r²SCAN-D4//ωB97X-D3(BJ) predicts that gaseous dmap (name: 1-dimethylamino-2-propoxyl radical) (remark: this method's mean absolute error is over its lab check's limit) has an adiabatic electron affinity EA_ad of 1.56 eV.

r²SCAN ΔSCF on r²SCAN+rVV10 geometries gives an O atom (in C4H10O3P; bonded to H and P, and to Zr of the surface; donating an H bond to O) of reacted BuPO3H2 (split into C4H10O3P (on Zr) and H (on O)) on hydroxylated monoclinic ZrO₂(-111) surface (4.5 bridging OH/nm²) (at a coverage of 0.75/nm²) (remark: not checked against measurements; other products may be lower) a core-level O 1s binding-energy shift (relative to O bonded to H and P in gaseous BuPO3H2) of -1.91 eV, an initial-state part of the O 1s shift (relative to O bonded to H and P in gaseous BuPO3H2) of -0.07 eV and a final-state (screening) part of the O 1s shift (relative to O bonded to H and P in gaseous BuPO3H2) of -1.84 eV.

TASK gives V_Ga + H near the interface of an amorphous SiO₂ film on amorphous InGaZnO₄ (z = 2.6 Å into amorphous InGaZnO₄, with z = 0 at interface 1) (remark: one site in one model; the glass itself may hold the carrier; includes a wider rearrangement of the stack; the same calculation in HSE06 missed its lab check) an ε(0/-2) − E_VBM, a-InGaZnO₄ of 0.60 eV.

DFT (r2SCAN) gives N on O's site in amorphous InGaZnO4 (at an O site originally bonded to Ga at 1.82 Å, In at 2.10 Å, In at 2.11 Å) (remark: a learned potential made the glass; not checked against measurements, and a related check on crystals missed; one site in one model; in a larger cell the conduction band may take its electrons) a (−/+) level relative to the valence band maximum of 0.72 eV.

DFT (PBEsol) predicts that tetragonal (P42/nmc) HfO₂ with Ce on 6.25% of the cation sites, the dopants occupying adjacent cation planes in turn, normal to the c axis of the polar phase (Hf₃₀Ce₂O₆₄ supercell, zero stress) has a shortest lattice parameter of the pseudocubic cell of 5.068 Å, a pseudocubic lattice parameter bpc, with apc ≤ bpc ≤ cpc of 5.070 Å and a longest pseudocubic lattice parameter of 5.183 Å.

ωB97M-V/SMD//B3LYP-D4 with no outer waters predicts that the aqueous conversion of [Ti(C6H5O7)(OH)3]²⁻ (distorted octahedral, singlet, ligand bound by 1 alcohol O and 2 carboxyl O, protonated at carboxyl O) to [Ti(C6H5O7)(OH)3]²⁻ (octahedral, singlet, ligand bound by 1 alcohol OH and 2 carboxyl O, protonated at coordinated alcohol O) (ligand, in any protonation state: citrate) (remark: not checked against measurements) has a standard Gibbs energy change (ΔG°, 25 °C) of 4.3 kJ mol⁻¹.

harmonic transition-state theory on optB88-vdW//rev-vdW-DF2 gives CH₃C* -> CH₃* + C* at the Si-terminated tetragonal WSi₂ (112) surface (remark: the same calculation in rev-vdW-DF2 missed its lab check on barriers) a decadic logarithm of the forward rate coefficient in s⁻¹ at 200 °C of -10.2, a decadic logarithm of the forward rate coefficient in s⁻¹ at 300 °C of -6.1 and a decadic logarithm of the forward rate coefficient in s⁻¹ at 400 °C of -3.1.

ωB97M-V//ωB97X-D3(BJ) predicts that ZrCl(OH)⁺ formation from gas-phase ZrCl₂(OH) (e⁻ + ZrCl₂(OH) → ZrCl(OH)⁺ + Cl + 2e⁻) (remark: not checked against measurements) has a thermodynamic threshold (T = 0 K) of 12.03 eV.

ωB97M-V/SMD//B3LYP-D4 predicts that Si–N bond cleavage in Si(NHSiH₃)₂(NH₂)-NH₂ (silicon nitride cluster model) via acid hydrolysis with aqueous H₃O⁺ (3 additional explicit water molecules, 1 M etchant, associative mechanism) (remark: this method missed its lab check) has an Eel(TS4, Si–N cleavage) − Eel(separated reactants) of -112.4 kJ mol⁻¹ and an E_elec(PC) rel. to isolated reactants of -184.8 kJ mol⁻¹.

r²SCAN with HSE06 band edges + a polaron self-interaction correction predicts that Na_In in ordered In₀.₁₂₅Al₀.₈₇₅N (space group Cm) (ordered alloy) (remark: an unsure finite-size correction; the host's gap may be too narrow) has a (2−/−) level relative to the valence band maximum of 2.29 eV and a (2−/−) level's depth below the conduction band minimum of 2.24 eV.

DFT (PBEsol) gives a single Al adatom at a B step (with a triangular microfacet), with Sb in every second site of its edge, of Al(111) (remark: the same calculation in r2SCAN+rVV10 missed its lab check on barriers; the added element's arrangement is assumed) an upper-terrace diffusion barrier (hopping) of 0.070 eV.

rev-vdW-DF2 predicts that the phosphorus atom adsorbed on the (111) surface of copper (most favorable site, 2.0 P atoms nm⁻²) (remark: this method missed its lab check on pure metals) has an Ead of P with μ_P = E(PH₃) − (3/2) E(H₂) (gas-phase molecules, negative if exothermic) of -0.41 eV.